First-principles data

* PbSn2Te3 in Immm, (010) surface, 15.9 Å film: HISS+SOC computed lowest direct bandgap 0.246 eV
* Ni₅Cr in P4/mmm: LDA N(E) within ~0.2 eV of EF 1.619 states/eV per atom, spin polarisation of the electronic states near the Fermi level -44.40 %, largest single-site spin moment (m_max) 0.583 μ_B
* Ni₃PtCo(110) surface in I4mm, t_film = 3.6 Å: GGA-PBEsol magnetization M 0.9 μB/atom
* Ni₂W(110) surface in Immm, t_film = 8.5 Å: r²SCAN average nearest-neighbor distance 2.515 Å, separation of the film's two opposite outermost atomic planes 6.261 Å, shortest interatomic distance 2.507 Å
* Au₅YMg₄ in P4/mmm, point defect Ga_Au (site 1 of 3), substituted fraction x = 1/20: r²SCAN energy of substitution 0.9 eV
* Nb8CN4 in P4/mmm: optB88-vdW N(E) within ~0.4 eV of EF 0.605 states/eV per atom
* CuPtNi₇ in Fmm2: GGA-PBEsol ΔHf 0.0 eV per atom
* RhAsTe(001) surface in P2₁3, t_film = 6.2 Å: r²SCAN EA 4.6 eV